CdAl4As4Se (R3m), (11-20) surface, 8.1 Å film by N12-SX (remark: doubtful: it includes the strain energy of another functional's geometry) -> surface formation energy 0.7 J/m2
BeP₂ (C2/c), (001) slab, 7.5 Å film by HISS -> surface formation energy 1.5 J/m2
RhAuIn₄ (P4/mmm), (101) slab, 3.7 Å film by r2SCAN+SOC (remark: doubtful: it includes the strain energy of another functional's geometry) -> surface formation energy 0.8 J/m2
Mg₄ZrZn₅ (P4/mmm), (110) slab, 4.5 Å film by r2SCAN+D3(BJ) (remark: doubtful: it includes the strain energy of another functional's geometry) -> surface formation energy 1.2 J/m2